Computed values

Within PBEsol, Hf0.5Zr0.5O2 with the monoclinic P21/c structure, N incorporated on 6.25% of anion sites, O-site vacancies (3.12%) providing charge compensation (zero stress, one Hf16Zr16O58N4 special quasirandom structure (SQS)) (remark: not checked against measurements) is found to have a relative energy (polar Pca2_1 phase = 0) of -62.5 meV per formula unit.